Li2NiVF7 (Imma); DFT (r2SCAN); highest spin magnetic moment among all atomic sites 1.870 μB
InSc2N3 (P-3m1); DFT (LDA); lowest zone-centre optic mode frequency (negative when imaginary) 122.5 cm⁻¹